* tetragonal Mg₂Rh₅AlSi₂ (P4/mbm): DFT-r2SCAN average atomic basin volume of magnesium from Bader analysis 5.7 Å³, average atomic basin volume of rhodium from Bader analysis 21.4 Å³, average atomic basin volume of aluminum from Bader analysis 6.8 Å³, average atomic basin volume of silicon from Bader analysis 9.9 Å³
* Zn3Al4 (C2/m): DFT-r2SCAN average atomic basin volume of zinc from Bader analysis 17.2 Å³, average atomic basin volume of aluminum from Bader analysis 14.7 Å³
* rhombohedral Ba₂GaNbO₆ (R-3m): DFT-r2SCAN average atomic basin volume of barium from Bader analysis 22.0 Å³, average atomic basin volume of gallium from Bader analysis 7.2 Å³, average atomic basin volume of niobium from Bader analysis 8.7 Å³, average atomic basin volume of oxygen from Bader analysis 13.0 Å³
* tetragonal TaCo₅Ga₄ (P4/mmm): DFT-r2SCAN average atomic basin volume of tantalum from Bader analysis 13.9 Å³, average atomic basin volume of cobalt from Bader analysis 12.4 Å³, average atomic basin volume of gallium from Bader analysis 11.7 Å³
* Zr12In3Bi (Pmmm): DFT-r2SCAN average atomic basin volume of zirconium from Bader analysis 20.3 Å³, average atomic basin volume of indium from Bader analysis 29.2 Å³, average atomic basin volume of bismuth from Bader analysis 31.7 Å³
* tetragonal Ta₉NbSeS₃ (P4mm): r²SCAN+rVV10 average atomic basin volume of tantalum from Bader analysis 16.6 Å³, average atomic basin volume of niobium from Bader analysis 15.0 Å³, average atomic basin volume of selenium from Bader analysis 22.1 Å³, average atomic basin volume of sulfur from Bader analysis 19.0 Å³
* orthorhombic LuAlB₄ (Cmmm): DFT-r2SCAN average atomic basin volume of lutetium from Bader analysis 12.3 Å³, average atomic basin volume of aluminum from Bader analysis 4.5 Å³, average atomic basin volume of boron from Bader analysis 10.4 Å³
* rhombohedral Ca₃Ir₇B₂ (R-3m): DFT-r2SCAN average atomic basin volume of calcium from Bader analysis 12.1 Å³, average atomic basin volume of iridium from Bader analysis 19.7 Å³, average atomic basin volume of boron from Bader analysis 6.7 Å³
* tetragonal CaZn₆Ge₂ (P4/mmm): DFT-r2SCAN average atomic basin volume of calcium from Bader analysis 14.1 Å³, average atomic basin volume of zinc from Bader analysis 15.1 Å³, average atomic basin volume of germanium from Bader analysis 24.0 Å³
* Gd3InO6 (Cmc21): DFT-r2SCAN average atomic basin volume of gadolinium from Bader analysis 14.5 Å³, average atomic basin volume of indium from Bader analysis 14.8 Å³, average atomic basin volume of oxygen from Bader analysis 14.3 Å³
* tetragonal LaCo₂GeP (I4mm): DFT-r2SCAN average atomic basin volume of lanthanum from Bader analysis 20.4 Å³, average atomic basin volume of cobalt from Bader analysis 12.7 Å³, average atomic basin volume of germanium from Bader analysis 18.1 Å³, average atomic basin volume of phosphorus from Bader analysis 17.9 Å³
* tetragonal In₂Se₅ (I4/m): r²SCAN+rVV10 average atomic basin volume of indium from Bader analysis 18.8 Å³, average atomic basin volume of selenium from Bader analysis 30.3 Å³
* triclinic InCrSbF₆ (P1): r²SCAN+U+rVV10 average atomic basin volume of indium from Bader analysis 25.8 Å³, average atomic basin volume of chromium from Bader analysis 12.7 Å³, average atomic basin volume of antimony from Bader analysis 17.9 Å³, average atomic basin volume of fluorine from Bader analysis 14.5 Å³
* tetragonal TbAgSe₂ (I4₁md): DFT-r2SCAN average atomic basin volume of silver from Bader analysis 21.4 Å³, average atomic basin volume of terbium from Bader analysis 16.7 Å³, average atomic basin volume of selenium from Bader analysis 30.7 Å³
* monoclinic RbK₂BAs₂ (C2/c): r²SCAN+rVV10 average atomic basin volume of rubidium from Bader analysis 29.8 Å³, average atomic basin volume of potassium from Bader analysis 23.8 Å³, average atomic basin volume of boron from Bader analysis 16.8 Å³, average atomic basin volume of arsenic from Bader analysis 46.8 Å³
* tetragonal Rb₂AmO₄ (I4/mmm): DFT-r2SCAN average atomic basin volume of rubidium from Bader analysis 25.8 Å³, average atomic basin volume of americium from Bader analysis 13.6 Å³, average atomic basin volume of oxygen from Bader analysis 15.8 Å³
* skutterudite Ge₃Ir₂Se₃: DFT-r2SCAN average atomic basin volume of germanium from Bader analysis 16.4 Å³, average atomic basin volume of iridium from Bader analysis 20.2 Å³, average atomic basin volume of selenium from Bader analysis 22.9 Å³
* monoclinic Ni₃Mo₂O₈(TeO₃) (C2/m): r²SCAN+U average atomic basin volume of nickel from Bader analysis 8.7 Å³, average atomic basin volume of molybdenum from Bader analysis 9.1 Å³, average atomic basin volume of tellurium from Bader analysis 18.9 Å³, average atomic basin volume of oxygen from Bader analysis 13.0 Å³
* Cu2HgGeTe2Se2 (C2): r²SCAN+rVV10 average atomic basin volume of copper from Bader analysis 16.0 Å³, average atomic basin volume of mercury from Bader analysis 27.3 Å³, average atomic basin volume of germanium from Bader analysis 19.0 Å³, average atomic basin volume of tellurium from Bader analysis 34.3 Å³, average atomic basin volume of selenium from Bader analysis 28.3 Å³
* tetragonal Y₃Mg₄ (I4/mmm): DFT-r2SCAN average atomic basin volume of yttrium from Bader analysis 25.7 Å³, average atomic basin volume of magnesium from Bader analysis 27.5 Å³
* tetragonal Sr₂AgZn₄Ga₃ (P-4m2): DFT-r2SCAN average atomic basin volume of strontium from Bader analysis 19.3 Å³, average atomic basin volume of silver from Bader analysis 22.9 Å³, average atomic basin volume of zinc from Bader analysis 19.1 Å³, average atomic basin volume of gallium from Bader analysis 22.5 Å³
* Ba6MgGa (I4/mmm): DFT-r2SCAN average atomic basin volume of barium from Bader analysis 51.8 Å³, average atomic basin volume of magnesium from Bader analysis 48.3 Å³, average atomic basin volume of gallium from Bader analysis 53.0 Å³
* hcp hafnium (P6₃/mmc): DFT-r2SCAN average atomic basin volume of hafnium from Bader analysis 22.3 Å³
* trigonal Nb₃SIBr₃Cl₃ (P3m1): r²SCAN+rVV10 average atomic basin volume of niobium from Bader analysis 13.6 Å³, average atomic basin volume of sulfur from Bader analysis 25.8 Å³, average atomic basin volume of iodine from Bader analysis 36.2 Å³, average atomic basin volume of bromine from Bader analysis 31.1 Å³, average atomic basin volume of chlorine from Bader analysis 26.4 Å³